Computed values

| crystal | space group | system | theory | remark | calculated Eg [eV] | lab value |
|---|---|---|---|---|---|---|
| LiZnSeCl | R3m | - | HSE06 hybrid DFT | - | 3.3 | - |
| SnGeSi | P-3m1 | - | HLE17 | - | 0.0 | - |
| Mg2Hg2SeTe3 | P3m1 | on the lattice of Cd2Hg2SeTe3 | r2SCAN meta-GGA | doubtful: the gap is so narrow that the bands may be crossed or inverted | 0.1 | - |
| AsGaO4 | I41/amd, No. 141 | - | HSE06 hybrid DFT | - | 3.7 | - |
| In3AlP3As | Cm | on the lattice of In3AlP3Sb | HSE06 hybrid DFT | - | 1.2 | - |
| intermetallic ScIrZn2 | I4/mmm, No. 139 | - | r2SCAN+SOC | - | 0.0 | - |
| CuAu-type CuGaS2 | - | - | rVV10 | - | 0.2 | CuGaS2 (chalcopyrite, I-42d): band gap 2.38 eV (298 K) |
| BiAlO3 | Cm | on the lattice of BiGaO3 | HSEsol | - | 3.5 | - |
| Cs2ThBr5I | I4mm | +1.6% uniaxial strain along [100], other dimensions held | PBE0 | - | 5.6 | - |
| GeSc2SiTe6 | R3, No. 146 | - | rev-vdW-DF2 | - | 0.5 | - |
| K2YBiSe4 (potassium yttrium bismuth selenide) | P2/m, No. 10 | - | r2SCAN+D3(BJ)-ATM | - | 2.2 | - |
| HgGaBr4 (mercury gallium bromide) | P-1, No. 2 | at 6 GPa | r2SCAN+D3(BJ) | - | 2.7 | - |